Computed values

TiMo4S8Se2 in Cm, #8, two-dimensional structure, 2-layer / HSE03 / calculated bandgap: 0.0 eV
Sn2GeSe3(11-20) surface in P3m1, #156, film 6.2 angstroms in thickness / HSE06 / mean nearest-neighbour (NN) spacing: 2.580 Å / separation of the film's two opposite outermost atomic planes: 4.051 Å / shortest interatomic distance d_min: 2.298 Å
orthorhombic barium disilicide, Fe dopant on a Si site (site 1 of 3), substitution level 1/32 / HSE06 / lattice parameter along the a axis: 8.950 Å / b: 6.755 Å / lattice constant c: 11.58 Å / doped-site bond distance d_avg, averaged over the 3 nearest neighbours: 2.538 Å / atomic volume change ΔΩ/Ω_0: 0.063 %
CoPt3Ni3, (010) film, about 7 Å thick (on the ordered crystal's own axes), with Au for the outermost Pt / HSE06 / density of states within about 0.2 eV of the Fermi energy: 0.310 states/eV per atom / spin polarisation of the electronic states near the Fermi level: -6.73 % / max. atomic spin moment m_s: 2.394 Bohr magnetons